formula; space group; system; method; remark; result
gas-phase reaction e + RhFCl → RhCl + F⁺ + 2e; -; -; r2SCAN-D4//ωB97X-D3(BJ); not checked against measurements; thermochemical threshold energy at 0 K 21.75 eV
Mo interstitial in a-AlN; -; charge +3, mean over cells' lowest sites; DFT-r2SCAN; a learned potential made the glass; "Bader charge of Mo 1.26 e; net spin moment 1.7 μB"
the reaction CCHCHCHC* → CHCHCHC* + C* on Ni/Si-terminated NiSi(010) (axes b < a < c); -; -; RPBE//rev-vdW-DF2; "not checked against measurements; the surface itself rearranges"; reaction energy (each species adsorbed separately) -0.20 eV
TaSi2; No. 180; Pt dissolved, rich limits set by the pure elements or spontaneous vacancies, ignoring other compounds; optB86b-vdW on r2SCAN geometries; the same calculation in r2SCAN missed its lab check; "equilibrium activation energy of diffusion by Si vacancies, from its most stable site (Ta-rich) 2.15 eV; equilibrium activation energy of diffusion by Si vacancies, from its most stable site (Si-rich) 2.83 eV"
dissociative ionization of gas-phase RhO(OH)2 by electron impact to give Rh(OH)2⁺ + O + 2e⁻; -; -; ωB97M-V//ωB97X-D3(BJ); "not checked against measurements; unsure, as CCSD(T) disagrees; a ground state's spin is unsure"; thermochemical threshold energy at 0 K 12.65 eV
ferroelectric orthorhombic HfO2; -; W(Hf) center; DFT-HSE06; a further charge may be stable; "highest stable charge 2 e; lowest stable charge -4 e"
NbI5 + SiH2 → Nb(SiH2I)I4 (insertion, gas phase); -; -; ωB97M-V//ωB97X-D3(BJ); "this method missed its lab check on transition metals' reaction enthalpies; the bond is only partly broken in the product"; "reaction enthalpy at 298 K -247.2 kJ/mol; Gibbs energy of reaction at 100 °C and 1 bar -185.1 kJ/mol; Gibbs energy of reaction at 200 °C and 1 bar -168.3 kJ/mol; Gibbs energy of reaction at 300 °C and 1 bar -151.5 kJ/mol; Gibbs energy of reaction at 400 °C and 1 bar -134.9 kJ/mol"
polar orthorhombic (Pca21) ZrO2 with Sc on 3.12% of the cation sites and Ta on 3.12% of the cation sites; -; stress-free, one quasi-random Zr30ScTaO64 cell, lowest unconstrained path found for polarization reversal in 32 formula units; r2SCAN+rVV10; not checked against measurements; switching barrier 39.2 meV per formula unit
the aqueous cleavage of the Si-H bond of Si(OSiH3)2(SiH3)-H (a cluster model of silicon's native oxide) by HF2⁻; -; 3 further explicit waters, etchant at 1 mol/L, associative path; PBE0-D3(BJ)/SMD//B3LYP-D4; this method missed its lab check; Gibbs energy of the product complex relative to the separated reactants (25 °C) -71.7 kJ/mol
polar orthorhombic (Pca21) Hf0.5Zr0.5O2 with Ge on 6.25% of the cation sites; -; (111) film at +1% biaxial strain, one quasi-random Hf15Zr15Ge2O64 cell, uniform polarization reversal with oxygen crossing the cation planes, through Pbcm; DFT (LDA); not checked against measurements; "switching barrier 170.7 meV per formula unit; energy of the reversed state relative to the start, with the dopants left in place 5.5 meV per formula unit; spontaneous polarization (half the charge switched along c) 76.7 μC/cm²"
IrAl; No. 221; Al lattice sites left vacant at random, 2.8 per 100 lattice sites, or 6% of the Al sites; r2SCAN on PBEsol geometries; -; "rough share of the projected density of states at the Fermi level (on Ir) 97 %; rough share of the projected density of states at the Fermi level (on Al) 3 %"
a-Si3N4 slab terminated by NH2 (4.3 nm⁻²) and NH (4.3 nm⁻²); -; "reaction N-H* + Ru(EtCp)(dmpd) → N-Ru(dmpd)* + EtCpH (Ru(EtCp)(dmpd) = (2,4-dimethylpentadienyl)(ethylcyclopentadienyl)ruthenium) at a full inhibitor layer of acetic acid (bound by AcOH + NH2* → C2H3O2* + NH3; 4.3 per nm²), less one molecule per cell,, 1.16 nm² cell, gas at 10 Pa"; transition-state theory on ωB97M-V//r2SCAN+rVV10; "not checked against measurements; a spectator ligand has slipped on or left its metal; its edge-sharing tetrahedra may be unusually reactive; one patch of a glass that a learned potential made; the slab has a lower form; with estimated vibrations"; "Arrhenius activation energy of the reaction from the adsorbed state (250 °C) 3.28 eV; log10 of the rate constant of the reaction from the adsorbed state in s⁻¹ (250 °C) -19.2; log10 of the reverse rate constant in s⁻¹ (250 °C) 9.8; log10 of the reaction probability per collision (250 °C) -28.0"
Si0.5Ge0.5(100)-(2×1), one H on each dimer atom, with 1.6 H nm⁻² subsequently substituted by Cl; -; removal of one surface atom as SiCl(g), 1.23 nm² cell; HSE06//r2SCAN+rVV10; "not checked against measurements; an upper bound; one random arrangement of the alloy"; removal energy (at the easiest site found, with any ligands taken from the surface) 5.54 eV
wurtzite-type AlN containing Zr at 6.25% of cation sites and charge-balancing cation vacancies at 2.08% of cation sites; -; (0001) film at +3% biaxial strain, one quasi-random Al44Zr3N48 cell; DFT-PBEsol; the same calculation in r2SCAN+rVV10 missed its lab check; electromechanical coupling kt² 25.9 %
SiFI adsorbed on Ni-terminated δ-Ni2Si(100) (axes b < a < c); -; -; optB88-vdW//rev-vdW-DF2; "the same calculation in rev-vdW-DF2 missed its lab check; an adsorbate has partly split"; formation energy (against HF(g), SiH4(g), HI(g) and H2(g)) -3.64 eV
cleavage of HCl* to Cl* + H* on Mo(110) with a preadsorbed N adlayer of areal density 8.0 nm⁻²; -; 1.12 nm² cell; harmonic transition-state theory on RPBE//rev-vdW-DF2; any barrier to entering the layer is left out; log10 of the reaction probability per collision from the gas (300 °C, if the layer doesn't block it) -10.1
α-In2Se3 homobilayer (both tetrahedrally coordinated sides at the outer surfaces) switching from AbBcA BaCcB to AbBcA CbAaC by interlayer sliding; -; at +2% biaxial strain, sites lettered from the bottom, anions in capitals; optB86b-vdW; "not checked against measurements; sensitive to the choice of valence shells; a change to the β form may be easier than sliding"; "sliding barrier 27.70 meV per unit cell; sliding barrier per area 1.877 meV/Å²"
Si4O5N2 on Si(001); -; "O atom (bonded to 2 Si at 1.67 to 1.70 Å with an angle of 151°; 1.4 Å from the defect's centre; 0.1 Å into the Si from the interface) at a Si vacancy (charge 0; 0.6 Å into the Si from the interface) in a stack"; r2SCAN ΔSCF on HSE06 geometries; "atoms' shifts narrowly missed their lab check; one small model of the interface; atoms move off their sites; includes this model's interface dipole"; core-level O 1s binding-energy shift (relative to the mean line inside the amorphous Si4O5N2 without the defect) -0.80 eV
polar o-Hf0.5Zr0.5O2 with 12.5% of the cations replaced by Te; -; stress-free, one quasi-random Hf14Zr14Te4O64 cell, single domain, axis 1 the long one and 3 along the polarization as counted from fluorite; DFT-PBEsol; not checked against measurements; "elastic constant C11 344 GPa; elastic constant C22 343 GPa; elastic constant C33 343 GPa; elastic constant C23 122 GPa; elastic constant C13 113 GPa; elastic constant C12 147 GPa"
short-circuited Ru(0001)/Pca2_1-Hf0.5Zr0.5O2(111)/Ru(0001) heterostructure; -; 6 cation planes thick, ordered alloy, hcp Ru strained to fit the film, abrupt single-domain model, polarization counted from cubic fluorite, with 1 O removed for each outermost cation at its top interface, polarized toward the top interface; r2SCAN+rVV10; not checked against measurements; "out-of-plane zero-field polarization of the structure in the film's middle (counted from cubic fluorite) 27.3 μC/cm²; electric displacement field in the film's middle 26.4 μC/cm²; out-of-plane strain in the film's middle (relative to the bulk at the same in-plane lattice) 0.2 %; mean out-of-plane polar cation-anion offset in the bulk 0.17 Å"
β-Ga2O3; -; Sr(Ga) center, on the 4i site with 6 O neighbours at a mean 2.00 Å; DFT-HSE06; "a lower state may be missing; the carriers may be the host's own; a charge may not be stable; a further charge may be stable; not checked against measurements"; highest stable charge 1 e
AlAs; F-43m; intrinsic stacking fault on (111), under 2% tensile biaxial strain in the plane, repeated every 46 Å; TASK on r2SCAN geometries; "not checked against measurements; a shift away from the gap comes only from the repetition"; "calculated band gap narrowing -0.031 eV; valence band edge relative to the perfect crystal's -0.001 eV; conduction band edge relative to the perfect crystal's 0.030 eV"
the aqueous cleavage of the In-N bond of In(OH)2(H2O)-NHIn(OH)2(H2O) (a cluster model of InN) by HF; -; 3 further explicit waters, etchant at 1 mol/L, a path on which the metal first binds the new group; LC-ωPBE-D3(BJ)/SMD//B3LYP-D4; "this method missed its lab check; includes the metal's uptake of water; the metal may hold too few waters; forms with a further bridge, which can be much lower, were left out"; "Gibbs energy of the reactant complex relative to the separated reactants (25 °C) -51.0 kJ/mol; Gibbs energy of the first transition state relative to the separated reactants (In-F forms, 25 °C) -33.0 kJ/mol; Gibbs energy of the intermediate relative to the separated reactants (with the bond whole and a new group other than water on the metal, 25 °C) -60.4 kJ/mol; Gibbs energy of the second transition state relative to the separated reactants (In-N breaks and H transfer, 25 °C) 19.2 kJ/mol; Gibbs energy of the product complex relative to the separated reactants (25 °C) -58.1 kJ/mol"
a-In–Ga–Zn–O with cation ratio In:Ga:Zn = 1:1:2; -; "In atom (bonded to 6 O; 3.75 Å from the defect) at an O vacancy holding two H (charge +2; as one H on metal and a hydroxyl; the missing O was bonded to 1 In and 3 Zn; nearest metals Zn at 2.0 Å, Zn at 2.0 Å, In at 2.1 Å, Zn at 2.4 Å and Zn at 3.6 Å)"; DFT-r2SCAN; "not checked against measurements; a learned potential made the glass; without the cell's charged background, about 0.2 eV higher per unit of positive charge; with the core hole its sign may differ"; "initial-state In 1s binding-energy shift (relative to its element's mean in the defect-free film) 0.16 eV; initial-state In 1s binding-energy shift (relative to the same atom without the defect) 0.13 eV"
the gas-phase dissociative ionization e⁻ + Ge(OMe)3 → Ge(OMe)2⁺ (rearranged) + OCH3 + 2 e⁻; -; -; B2GP-PLYP-D3(BJ)//ωB97X-D3(BJ); not checked against measurements; thermochemical threshold energy at 0 K 10.43 eV
cubic In2O3; -; N(O) center, charge +3, spin 1, about C1 symmetry, nucleus: In with 5 O at 2.06 to 2.37 Å and 1 N at 2.32 Å, 2.32 Å from the atom with the most spin; r2SCAN on HSE06 geometries; the isotropic part lacks core polarization; "isotropic ¹¹⁵In hyperfine coupling a -35.2 MHz; axial ¹¹⁵In hyperfine coupling b (A∥ = a + 2b) 5.14 MHz"
the gas-phase reaction CH2C(NH2)NH2 → CHCNH2 + NH3; -; -; ωB97M-V//PBE0-D3(BJ); not checked against measurements; reaction enthalpy at 298 K 164.2 kJ/mol
dried amorphous SiO2, with strained, exposed Si and 1.4 free OH per nm²; -; SiHCl3 adsorbed, 1.45 nm² cell; r2SCAN+rVV10; "one patch of a glass that a learned potential made; the slab has a lower form"; "shortest distance from the molecule's Cl to the surface's H 2.76 Å; net Bader charge of the adsorbed molecule 0.02 e"
(111)-oriented TiN with O on every N site of the next growth layer and H attached to one of every three such O atoms; -; "surface Ti atom (bonded to 3 O, and to 2 F of the adsorbate; 1.0 Å above the adsorbate-free surface's top heavy atom) beside reacted F2 (split into 2 × F (on Ti)), coverage 1.08 per nm²"; r2SCAN on r2SCAN+rVV10 geometries; "an idealized termination; other products may be lower"; "Bader charge of Ti (ground state) 2.32 e; Bader charge of Ti (with the core hole, counting its charge) 1.97 e"
F on O's site in amorphous In-Ga-Zn oxide (In:Ga:Zn = 3:1:2); -; -; HSE06 (relaxed in HSE06); "a learned potential made the glass; not checked against measurements; the sites that gave a value needn't be typical"; "standard deviation over sites of the reaction energy of filling the O vacancy (from ½F2, charge 0 when empty and +1 when filled, Fermi level at the conduction band minimum) 0.52 eV; standard deviation over sites of the reaction energy of filling the O vacancy (from ½F2, charge +2 when empty and +1 when filled, Fermi level at the conduction band minimum) 0.50 eV"
amorphous oxide of In and Ga in the atomic ratio 1:1; -; "Ga atom (bonded to 4 O; 2.42 Å from the defect) at an O vacancy holding two H (charge +2; as one H on metal and a hydroxyl; the missing O was bonded to 1 In and 2 Ga; nearest metals Ga at 1.8 Å, Ga at 1.9 Å, In at 2.4 Å, Ga at 3.4 Å and In at 3.8 Å)"; LAK on r2SCAN geometries; "such values missed their lab check; a learned potential made the glass"; quadrupole coupling C_Q of ⁷¹Ga -24.1 MHz
single Ir atom on freestanding 1H-NbS2 monolayer with an S divacancy formed by removing the top and bottom S atoms of one column; -; -; RPBE on rev-vdW-DF2 geometries; the same calculation in r2SCAN+rVV10 missed its lab check; "binding energy (at its deepest site, against the free atom, positive if bound) 6.89 eV; energy relative to the free atom (at the transition state for passing through) -5.19 eV; energy relative to an adatom on the pristine sheet (at its deepest site) -2.18 eV; energy relative to an adatom on the pristine sheet (at the transition state for passing through) -0.48 eV"